Calculations on substitutional P on the As site (P_As) (3-fold site) in As3Se2 in R-3m, No. 166 (1 out of 21) with LDA yield a density of electronic states g(E) within roughly 0.4 eV on either side of the Fermi level of 0.417 states/eV per atom.

Calculations on a neutral P interstitial (P_i) in Pt3CaP in I4mm, No. 107 (supercell of 25 atoms) with r²SCAN+SOC yield a density of electronic states g(E) within roughly 0.4 eV on either side of the Fermi level of 0.422 states/eV per atom.

Calculations on substitutional K on the Sr site (K_Sr) in Pd6SrSb4 in P-6m2, No. 187 (1 out of 6) with r2SCAN yield a density of electronic states g(E) within roughly 0.4 eV on either side of the Fermi level of 0.421 states/eV per atom.

Calculations on substitutional Ir on the Co site (Ir_Co) (13-fold site) in Pd2Co5Fe7 in P4/mmm, No. 123 (10% Ir-doped) with r2SCAN yield a density of electronic states g(E) within roughly 0.4 eV on either side of the Fermi level of 0.537 states/eV per atom, a DOS spin polarization near EF of -56.06 %, a net spin magnetic moment per cell of 60.33 μB and a maximum local spin moment of 3.217 μB.

Calculations on Sr6Ga9Al14Zn in C222 with HSE06 yield a density of electronic states g(E) within roughly 0.4 eV on either side of the Fermi level of 0.202 states/eV per atom.

Calculations on ZnAgCr4S8 in F-43m, No. 216 with LDA yield a density of electronic states g(E) within roughly 0.4 eV on either side of the Fermi level of 0.390 states/eV per atom, a DOS spin polarization near EF of 84.54 % and a maximum local spin moment of 2.533 μB.

With r²SCAN+SOC, we obtain for substitutional Si on the Sn site (Si_Sn) in L21 SnRu2Zr (1 out of 8) a density of electronic states g(E) within roughly 0.4 eV on either side of the Fermi level of 0.201 states/eV per atom.

With PBEsol, we obtain for a neutral Hf-on-Zr antisite in HfZrTa4 in F-43m (24-atom cell) a density of electronic states g(E) within roughly 0.4 eV on either side of the Fermi level of 1.760 states/eV per atom.

With BEEF-vdW, we obtain for Ta16AlGa in C2/m a density of electronic states g(E) within roughly 0.4 eV on either side of the Fermi level of 0.946 states/eV per atom.

Calculations on a neutral Te interstitial (Te_i) in LaCa6Te8 in I4/mmm, No. 139 (supercell of 30 atoms) with r²SCAN+SOC (remark: doubtful: a missing or small moment may come from starting with too little spin, or none) yield a density of electronic states g(E) within roughly 0.4 eV on either side of the Fermi level of 0.139 states/eV per atom.

Calculations on a neutral vacancy on the Ir sublattice (V_Ir) (next to 12 Ir) in PtIr3 in P4/mmm, No. 123 (supercell of 48 atoms) with PBEsol yield a density of electronic states g(E) within roughly 0.4 eV on either side of the Fermi level of 1.080 states/eV per atom.

Calculations on ordered Sn0.125Ge0.25Si0.625 in P3m1, No. 156 with SCAN yield a density of electronic states g(E) within roughly 0.4 eV on either side of the Fermi level of 0.104 states/eV per atom.